Calculated properties

Compound	System	Functional	Remark	Adsorbate-modified work function [eV]
bare Mo(110) surface	intact adsorbed Mo(CO)6, adsorbate coverage of 0.89 per nm²	r2SCAN on r2SCAN+rVV10 geometries	partly dissociated, with a bond stretched by over 18%	5.05